First-principles data

r2SCAN predicts that a Zn atom (bonded to 4 O; 3.66 Å from the defect) at interstitial H (charge +1; as a hydroxyl; nearest metals Ga at 2.3 Å, Ga at 2.5 Å, In at 3.2 Å, Ga at 3.4 Å and In at 3.5 Å) in InGaZnO₄ quenched into the amorphous state at 270 K ps⁻¹ (remark: not checked against measurements; a learned potential made the glass; includes a lasting rearrangement of the glass; without the cell's charged background, about 0.2 eV higher per unit of positive charge; with the core hole its sign may differ) has a Zn 1s BE shift (initial state only) vs. mean Zn BE of the defect-free film of 0.31 eV and a Zn 1s binding energy shift in the initial-state approximation, relative to the same atom without the defect of -0.11 eV.